Calculated properties

| Compound | Space group | Theory | Result |
|---|---|---|---|
| ZnBeTe2 | Pmc21 | hybrid DFT (HSE06) | theoretical least direct gap 2.74 eV |
| In2O3: In2O3 with 1 F and 2 H added, structure f3ecdc | - | PBEsol | energy from the start 0.47 eV |
| Ta₆C₂N | P3̄1m, No. 162 | DFT (r2SCAN) | volume 13.6 Å³ per atom |
| TlCu5Se3 | P42/mnm | DFT (r2SCAN) | magnetic moment 0.00 μB per atom |